1. amorphous Al2O3 with 7.2 OH per nm², surface Al atom (bonded to 4 O, and to O of the adsorbate; 1.2 Å below the adsorbate-free surface's top heavy atom) beside adsorbed atomic O, coverage 0.90 per nm²: r2SCAN+rVV10 (remark: one small patch, and a learned potential made the glass; the surface is metastable, as it has a lower form; at best metastable, as a reacted form is lower; a bond of the surface opens) shortest Al–O bond 1.73 angstrom, d_max(Al–O) 1.94 angstrom, Al(surface)-O(adsorbate) bond distance 1.93 angstrom